Calculated properties

As measured, FeTiO3 (ilmenite, R-3) has a refractive index of 2.7 (at 589 nm, in the basal plane). According to r2SCAN+U with independent particles and r2SCAN+U's gap, at long wavelengths, triclinic iron titanium oxide FeTiO3 (No. 2) has an independent-particle birefringence Δn in the long-wavelength limit of 0.152 and a static refractive index in the independent-particle approximation of 2.39.

At the r2SCAN+U with independent particles and r2SCAN+U's gap, at long wavelengths level, orthorhombic lithium manganese titanium oxide LiMnTiO4 (No. 74) shows an independent-particle birefringence Δn in the long-wavelength limit of 0.278 and a static refractive index in the independent-particle approximation of 2.30.

In the lab, Ta2O5 (phase not stated) shows a refractive index of 2.28 (at 400 nm). According to r2SCAN with independent particles and HSE06's gap, at long wavelengths, Ta2O5 (C2) has an independent-particle birefringence Δn in the long-wavelength limit of 0.266 and a static refractive index in the independent-particle approximation of 2.28.

According to r2SCAN+U with independent particles and r2SCAN+U's gap, at long wavelengths, CuNiMnO4 (P4322) has an independent-particle birefringence Δn in the long-wavelength limit of 0.030 and a static refractive index in the independent-particle approximation of 2.94.

At the r2SCAN with independent particles and HSE06's gap, at long wavelengths level, monoclinic Cu2MgGeTe3S (No. 8) shows an independent-particle birefringence Δn in the long-wavelength limit of 0.283 and a static refractive index in the independent-particle approximation of 3.11.

According to r2SCAN+U with independent particles and r2SCAN+U's gap, at long wavelengths, inverse trirutile Cr2WO6 (P42/mnm) has an independent-particle birefringence Δn in the long-wavelength limit of 0.126 and a static refractive index in the independent-particle approximation of 2.56.

At the r2SCAN+U with independent particles and r2SCAN+U's gap, at long wavelengths level, orthorhombic lithium manganese tin oxide LiMnSnO4 (No. 74) shows an independent-particle birefringence Δn in the long-wavelength limit of 0.202 and a static refractive index in the independent-particle approximation of 2.06.

At the r2SCAN with independent particles and HSE06's gap, at long wavelengths level, orthorhombic magnesium zinc oxide MgZnO2 (No. 33) shows an independent-particle birefringence Δn in the long-wavelength limit of 0.010 and a static refractive index in the independent-particle approximation of 1.77.